Calculations on hexagonal La3ZnAlS7 (lanthanum zinc aluminum sulfide) [P6_3] with r²SCAN yield a first-neighbor distance r(Al–S) of 2.23 Å, a first-neighbor distance r(Zn–S) of 2.24 Å and a first-neighbor distance r(La–S) of 2.87 Å.
Calculations on hexagonal YEuSi4N7 [P6_3mc] with r²SCAN yield a first-neighbor distance r(Si–N) of 1.70 Å, a first-neighbor distance r(Y–N) of 2.30 Å and a first-neighbor distance r(Eu–N) of 2.90 Å.
With r2SCAN+U, we obtain for triclinic FeZnP2O7 [P-1] a first-neighbor distance r(P–O) of 1.51 Å, a first-neighbor distance r(Fe–O) of 1.97 Å and a first-neighbor distance r(Zn–O) of 1.99 Å.
With r2SCAN+U, we obtain for tetragonal Mg3MnO4 (magnesium manganese oxide) [I4/mmm] a first-neighbor distance r(Mg–O) of 2.06 Å and a first-neighbor distance r(Mn–O) of 2.14 Å.
With r2SCAN+U, we obtain for monoclinic Mn3Ga2O8 (manganese gallium oxide) [C2/m] a first-neighbor distance r(Ga–O) of 1.84 Å and a first-neighbor distance r(Mn–O) of 1.89 Å.
Calculations on tetragonal AlCuSiSe4 [I-4] with r²SCAN yield a first-neighbor distance r(Si–Se) of 2.29 Å, a first-neighbor distance r(Al–Se) of 2.41 Å and a first-neighbor distance r(Cu–Se) of 2.42 Å.
Calculations on trigonal La3MnGa5O14 (lanthanum manganese gallium oxide) [P321] with r2SCAN+U yield a first-neighbor distance r(Ga–O) of 1.80 Å, a first-neighbor distance r(Mn–O) of 1.92 Å and a first-neighbor distance r(La–O) of 2.40 Å.
With r²SCAN, we obtain for CoPd2Te2 [Ibam] a first-neighbor distance r(Co–Te) of 2.47 Å and a first-neighbor distance r(Pd–Te) of 2.65 Å.
Calculations on orthorhombic TaNiGe (tantalum nickel germanide) [Pnma] with r²SCAN yield a first-neighbor distance r(Ni–Ge) of 2.32 Å and a first-neighbor distance r(Ta–Ge) of 2.68 Å.
With r²SCAN, we obtain for triclinic Ag5B2F12 [P-1] a first-neighbor distance r(B–F) of 1.40 Å and a first-neighbor distance r(Ag–F) of 2.11 Å.
Calculations on tetragonal NiFeN (nickel iron nitride) [P4/mmm] with r²SCAN yield a first-neighbor distance r(Ni–N) of 1.86 Å and a first-neighbor distance r(Fe–N) of 1.98 Å.
Calculations on tetragonal Sm2O2Te [I4/mmm] with r²SCAN yield a first-neighbor distance r(Sm–O) of 2.30 Å and a first-neighbor distance r(Sm–Te) of 3.50 Å.